r²SCAN predicts that Ta2CuP (No. 11) has an interband ε2 (0.5 eV) of 73, an interband ε2 (0.75 eV) of 50, an interband ε2 (1 eV) of 38, an interband ε2 (1.25 eV) of 30, an interband ε2 (1.5 eV) of 27 and an interband ε2 (2 eV) of 22.